LDA predicts that GeC2O6 [C222] has an average volume per atom of 10 Å^3/atom.
WC predicts that Fe [Fm-3m] (remark: doubtful) has a D(E) averaged from about 0.2 eV below to about 0.2 eV above E_F of 1.651 states/eV per atom and a mean magnitude of the group velocity on the Fermi surface of 3.687 10⁵ m/s.
HSE06@PBE gives an ultrathin sheet of PbFCl-type BrCaH (2-layer) a theoretical band-gap energy of 5.5 eV.
r²SCAN predicts that an ultrathin sheet of GeS2Se4Sn2 (remark: doubtful) has an electron affinity of 5.4 eV.
LDA gives the (10-10) surface of PdNi [R-3m] (5.3 Å film) a D(E) averaged from about 0.2 eV below to about 0.2 eV above E_F of 1.705 states/eV per atom, a spin polarization near E_F of -71.44 % and a maximum local spin moment of 0.911 μB.
GGA-PBEsol gives BeCsF4Na [No. 173] a maximum phonon frequency at Γ (simulation cell) of 821.1 1/cm.
GGA-PBEsol predicts that Ga on the Al site (GaAl) in Al2O4Pb [No. 40] (1-in-12 replacement) has a cell parameter a of 8.474 Å, a b of 9.224 Å, a c of 5.107 Å, a mean dopant-site bond length (CN = 4) of 1.839 Å and a change in average atomic volume of 0.522 %.
GGA-PBE gives the (101) facet of In2Ni [No. 140] (t_film = 4.2 Å) (remark: doubtful) a D(E) averaged from about 0.2 eV below to about 0.2 eV above E_F of 0.838 states/eV per atom.